Calculated properties

Calculations on Na₃Sr₃AsPSb [P6̄, no. 174] with PBEsol+D3 (remark: doubtful: it includes the strain energy of another functional's geometry) yield an energy of mixing from Na3Sr3P2Sb and Na3Sr3As2Sb in the P-62m structure of 0.620 meV/atom.